Calculated properties

Within optB88-vdW//rev-vdW-DF2, the reaction (CH3)2NNH2* → N(CH3)2* + NH2* on Rh(111) precovered with 3.0 PF3 per nm² (1.01 nm² cell) (remark: the same calculation in rev-vdW-DF2 missed its lab check on clean surfaces' barriers; the layer rearranges into a higher form than its reference, and a lower one may exist; any barrier to entering the layer is left out) is found to have a transition-state energy relative to the gas-phase reactant of -1.44 eV.
Within r2SCAN+rVV10//rev-vdW-DF2, CH₃OH(a) → CH₃O(a) + H(a) on Ru(0001) precovered with 0.6 p-cymene/nm² (1.59 nm² cell, cymene: p-cymene) (remark: the same calculation in rev-vdW-DF2 missed its lab check on clean surfaces' barriers; any barrier to entering the layer is left out) is found to have a transition-state energy relative to the gas-phase reactant of -0.11 eV.
Within optB88-vdW//rev-vdW-DF2, HCHO* → HCO* + H* on Ir(111) precovered with 2.9 PF₃/nm² (1.03 nm² of surface per periodic cell) (remark: the same calculation in rev-vdW-DF2 missed its lab check on clean surfaces' barriers; any barrier to entering the layer is left out; the saddle is mainly another motion than the bond's breaking) is found to have a transition-state energy relative to the gas-phase reactant of -0.92 eV.
the reaction MoHCp(CO)3* → MoH(CO)3* + (Cp)* on Mo(110) precovered with 11.4 O per nm² (1.75 nm² cell) was studied in optB88-vdW//rev-vdW-DF2 (remark: the same calculation in rev-vdW-DF2 missed its lab check on clean surfaces' barriers; the layer has a lower arrangement that the search missed; the barrier may be far too high, as the path may not begin at the reactant's lowest pose; the layer rearranges into a higher form than its reference, and a lower one may exist; DFT didn't follow the whole path), where its transition-state energy relative to the gas-phase reactant equals 1.29 eV.
Within RPBE//rev-vdW-DF2, the reaction Ti(CH3)2Cp2* → Ti(CH3)Cp2* + CH3* on Si-terminated C54-TiSi2(111) precovered with 13.2 H per nm² (1.82 nm² of surface per periodic cell) (remark: the layer has a lower arrangement that the search missed; the surface itself rearranges; counts from the reactant's rearranged layer; the top may be too high, as its layer is in a higher form than the reactant's; the search may have missed a lower arrangement of the layer; may include a further rebuilding of the surface; any barrier to entering the layer is left out; only an estimate, as no saddle converged) is found to have a transition-state energy relative to the gas-phase reactant of 1.17 eV.
the SiHCl₃* → SiHCl₂* + Cl* step on Si-terminated CoSi₂(111) at an acetylacetonate (acac) precoverage of 3.4 nm⁻² (1.49 nm² cell, acac: acetylacetonate) was studied in r2SCAN+rVV10//rev-vdW-DF2 (remark: the same calculation in rev-vdW-DF2 missed its lab check on clean surfaces' barriers; the layer has a lower arrangement that the search missed; the barrier may be too high, as the path starts above the reactants' lowest state; counts from the reactant's rearranged layer; the top may be too high, as its layer is in a higher form than the reactant's; the barrier may be too low, as DFT didn't follow the whole path), where its transition-state energy relative to the gas-phase reactant equals 1.83 eV.
Within rev-vdW-DF2, Co(CH₂CHCH₂)(CO)₃_ads → Co(CO)₃_ads + CH₂CHCH₂_ads on the Co/Si-terminated (100) face of CoSi (areal density of preadsorbed Si = 14.1 nm⁻²) (1.56 nm² of surface per periodic cell) (remark: this method missed its lab check on clean surfaces' barriers; the barrier may be far too high, as the path may not begin at the reactant's lowest pose; the surface itself rearranges; DFT didn't follow the whole path) is found to have a transition-state energy relative to the gas-phase reactant of 0.26 eV.
Within RPBE//rev-vdW-DF2, the dissociation of adsorbed Al(CH₃)₃ into adsorbed Al(CH₃)₂ and CH₃ on Al-terminated Al₃Ta(110) with 5.7 preadsorbed I atoms per nm² (1.4 nm² of surface per periodic cell) (remark: any barrier to entering the layer is left out; only an estimate, as no saddle converged) is found to have a transition-state energy relative to the gas-phase reactant of 0.62 eV.